When BaSrLuBiO6 (Pc) is calculated with DFT-r2SCAN, the electronic permittivity by r2SCAN is 4.51.
We ran DFT-r2SCAN on rhombohedral Lu6UO12 and found that its electronic permittivity by r2SCAN is 4.32.
When PbSc2Te4 (lead scandium telluride) (P2/m) is calculated with DFT-r2SCAN, the electronic permittivity by r2SCAN is 11.32.
We ran DFT-r2SCAN on Cu2HgSiSe3S (Cm) and found that its electronic permittivity by r2SCAN is 10.48.
When breyite (CaSiO3) (P-1) is calculated with DFT-r2SCAN, the electronic permittivity by r2SCAN is 2.80.
We ran DFT-r2SCAN on half-Heusler LiMgBi and found that its electronic permittivity by r2SCAN is 9.83.
We ran DFT-r2SCAN on HgCd2S3 (Cc) and found that its electronic permittivity by r2SCAN is 6.58.
When ZnSe2 (zinc diselenide) (P-421m) is calculated with DFT-r2SCAN, the electronic permittivity by r2SCAN is 6.00.